Calculations on the (10-11) surface plane of Al3GaO6 (R-3) (top layer AlO, then O and AlO, from the bulk band edges) with r²SCAN yield an electron affinity of 1.6 eV.

With r²SCAN, we obtain for the (1 0 0) surface plane of TiAgLaO4 (P4/nmm) (top layer TiAgLaO4, then TiAgLaO4, from the bulk band edges) an electron affinity of 3.5 eV.